DFT-r2SCAN gives an atomically thin sheet of PtTe$_2$ a m$_e$* of 0.38 mₑ.

DFT-PBE gives Y$_2$ScAlN$_4$ (space group Pmm2, No. 25) (at the lattice parameters of Y$_2$GaAlN$_4$) a m$_e$* of 0.43 mₑ.

PET-OMAD-S (machine-learned potential) gives rock-salt LuS (remark: without LO-TO splitting) a top zone-centre optical mode of 241 cm^-1.

TPSS gives HfZrTi$_2$N$_4$ (space group Cmmm, No. 65) (under biaxial strain of +4.5% in the (001) plane) a computed band gap of 0.00 eV.